Computed values

Q: What does PBEsol give for Al2 Ga1 Mn1 (I4/mmm) (remark: without LO-TO splitting)?
A: The highest Γ-point phonon frequency is 391 cm-1.

Task: estimate the PET-MAD-S 1.6+D3(BJ) (machine-learned potential) result for a Se dopant on a Te site (Se_Te) (next to 3 Bi and 3 Sb) in Bi1 Sb3 Te3 (C2/m) (1 in 18).
Answer: substitution energy -0.2 eV

Q: What does HSE06 give for a (11-20)-oriented Al3 As3 In1 P1 surface (R3m) (8.1 Å film)?
A: The calculated electronic band gap is 1.9 eV.

Task: estimate the MS-B86bl result for a (10-10) film of ScInTe2 (about 11 Å thick (on the ordered crystal's own axes), with Tl for the outermost In).
Answer: electronic DOS in a window of about ±0.2 eV centered on the Fermi energy 0.298 states/eV per atom

Q: What does PBEsol give for ordered Al0.75In1.25O3 (Imm2)?
A: The orientationally averaged effective hole mass (harmonic average) is 2.102 m_e, the Hill shear modulus is 52.11 GPa, the VRH Young's modulus is 141.4 GPa, the largest normal-mode wavenumber at the simulation cell's Brillouin-zone center is 829.8 cm-1, the Poisson's ratio from the Hill-averaged bulk and shear moduli is 0.356 and the isotropic aggregate VP is 6.232 km/s.

Q: What does PBEsol give for a neutral Ni vacancy (V_Ni) in Cu1 Ni1 (P63/mmc) (36-atom cell, Cu-rich)?
A: The formation energy E_f is 1.7 eV.

Task: estimate the vdW-DF2 result for Al4 As5 Ga1 In3 Sb3 (Pm).
Answer: E_f -0.3 eV/atom

Q: What does LDA give for a (11-20)-oriented Ag1 Au1 Pt2 Sc4 surface (R-3m) (4.7 Å film) (remark: doubtful: it includes the strain energy of another functional's geometry)?
A: The surface energy γ is 1.5 J/m2.

Q: What does HLE17 give for a neutral F vacancy (V_F) (site 1 of 2) in F6 Ge2 Pb1 (C2/m) (36-atom cell) (remark: doubtful)?
A: The calculated largest Eg near the Fermi energy is 1.705 eV.

Q: What does HSE06 give for a (010)-oriented Ca2 Ga1 Pt2 Sn3 surface (Cm) (8.7 Å film)?
A: The calculated electronic band gap is 0.0 eV.

Q: What does HSE06 give for Cs1 Hg1 Na1 Te2 (C2/m)?
A: The calculated largest Eg near the Fermi energy is 2.434 eV and the calculated highest occupied to lowest unoccupied eigenvalue gap is 2.434 eV.

Q: What does r2SCAN give for a (100)-oriented Mo1 Ta3 surface (I4/mmm) (11.5 Å film)?
A: The electronic DOS in a window of about ±0.2 eV centered on the Fermi energy is 1.077 states/eV per atom.

Q: What does PBEsol+U give for a Bi dopant on a Se site (Bi_Se) in Be1 Se1 Te1 Zn1 (R3m) (1 in 7) (remark: doubtful: the k-points may have missed a band edge, or a crossing of bands)?
A: The calculated highest occupied to lowest unoccupied eigenvalue gap is 0.024 eV.

Q: What does HSE06 give for a (10-10)-oriented F6 Sn1 Zn1 surface (R-3) (6.0 Å film)?
A: The calculated smallest direct gap is 4.667 eV.

Task: estimate the BLYP result for the (111) surface of Ni2As (Fm-3m) (9.3 Å film).
Answer: calculated electronic band gap 0.0 eV

Task: estimate the PBEsol result for a neutral F vacancy (V_F) in Cl1 Cs1 F2 (R-3m) (32-atom cell, from the pure elements).
Answer: formation energy E_f 2.4 eV

Q: What does r2SCAN give for a Ta dopant on an Y site (Ta_Y) in Al3 Si2 Y2 (C2/m) (1 in 8)?
A: The electronic DOS in a window of about ±0.4 eV centered on the Fermi energy is 0.269 states/eV per atom.

Task: estimate the BEEF-vdW result for a neutral Se interstitial (Se_i) in La5 P1 Se4 (I4/mmm) (30-atom cell).
Answer: electronic DOS in a window of about ±0.4 eV centered on the Fermi energy 0.616 states/eV per atom

Q: What does PBEsol give for Bi2 Mg6 N1 (Fm-3m)?
A: The V/N is 20 Å³ per atom.

Q: What does PBEsol give for neutral antisite Sn on the Co sublattice (Sn_Co) in Co1 Fe2 Sn1 (F-43m) (32-atom cell)?
A: The average outward breathing displacement of the defect's nearest neighbours is 0.122 Å and the maximum displacement of a host atom from its unrelaxed position is 0.167 Å.

Task: estimate the r2SCAN+D3(BJ) result for an atomically thin sheet of Hf2 Se6 Ta1 (R-3) (1 layer).
Answer: E_vac − EF 5.0 eV

Q: What does HSE12s give for a (100)-oriented Ca1 Ir2 Sc1 Ta1 surface (I-4m2) (6.5 Å film)?
A: The E_vac − EF is 3.7 eV.

Task: estimate the optPBE-vdW result for a neutral Ni vacancy (site 3 of 3) in CoPt6Ni5 (P4/mmm) (48-atom cell, from the pure elements) (remark: doubtful: it includes the strain energy of another functional's geometry).
Answer: formation energy E_f 1.1 eV

Q: What does HISS give for a (10-10)-oriented Pd2 Si1 Y1 surface (P63/mmc) (3.7 Å film)?
A: The calculated electronic band gap is 0.0 eV.